Simulation summary

optB88-vdW run on Al3GaSb3As (space group R3m, rhombohedral), tin dopant on a gallium site, 1 of 4 replaced (remark: doubtful: it includes the strain energy of another functional's geometry) finished: substitution energy = 0.93 eV
DFT-PBEsol run on L12 TiPt3, rhodium dopant on a platinum site, 1 of 24 replaced finished: substitution energy = -0.15 eV
HSE06+D3(BJ) run on Ti2NbMoSe8 (space group P1, triclinic), antimony dopant on a selenium site (site 1 of 4), 1 of 32 replaced (remark: doubtful: it includes the strain energy of another functional's geometry) finished: substitution energy = 2.59 eV
optB86b-vdW run on CuHfNS (space group R-3m, rhombohedral), iodine dopant on a sulfur site, 1 of 8 replaced (remark: doubtful: it includes the strain energy of another functional's geometry) finished: substitution energy = 1.89 eV
rSCAN run on CdZnGeO4 (space group I212121), Sn substituting for Ge, 1 in 4 (remark: doubtful: it includes the strain energy of another functional's geometry) finished: substitution energy = 1.17 eV
PET-OMat-S (machine-learned potential) run on Mg7In (space group Fm-3m, cubic), lead dopant on an indium site, 1 of 8 replaced finished: substitution energy = 0.12 eV
TM run on Mg3Pb3P2TeO14 (space group P321, trigonal), silicon dopant on a phosphorus site, 1 of 4 replaced (remark: doubtful: it includes the strain energy of another functional's geometry) finished: substitution energy = 1.31 eV
DFT (r2SCAN) run on SrRhZnIn (space group R3m, rhombohedral), iridium dopant on a rhodium site, 1 of 8 replaced finished: substitution energy = 0.25 eV
DFT (r2SCAN) run on Ca2Ag (space group I4/mmm), Li substituting for Ag, 1 in 9 finished: substitution energy = 0.63 eV
hybrid DFT (HSE06) run on La2MnIr3 (space group R-3m, rhombohedral), ruthenium dopant on an iridium site, 1 of 12 replaced (remark: doubtful: it includes the strain energy of another functional's geometry) finished: substitution energy = 1.03 eV
PET-OMat-S (machine-learned potential) run on hexagonal HfB2, copper dopant on a hafnium site, 1 of 8 replaced finished: substitution energy = 4.64 eV
DFT-PBEsol run on BaPt4In6 (space group P-6m2, hexagonal), aluminum dopant on an indium site (12-fold site), 1 of 18 replaced finished: substitution energy = -0.25 eV